DFT results

[PBEsol with spin–orbit coupling] CuGeAsTe (R3m): maximum phonon energy = 30 meV
[r²SCAN] D022-TiGa3: maximum phonon energy = 36 meV